Computed values

| compound | case | theory | remark | harmonic vibrational wavenumber ν̃ [cm⁻¹] |
|---|---|---|---|---|
| α-cristobalite SiO2(101) with 4.9 single silanols per nm² | band of the bend of CH bonded to two C and Ru (mixed with the C-C stretch of CH3 bonded to C; C-C stretch of CH2 bonded to C and Ru; the higher in wavenumber of 2 such; one mode per cell) at the reacting site after the step O-H* + Ru(EtCp)(dmpd) → O-Ru(dmpd)* + EtCpH (dmpd = 2,4-dimethylpentadienyl), 1.6 nm² cell | rev-vdW-DF2 | such values missed their lab check in r2SCAN+rVV10; the product may have lower forms | 1180 |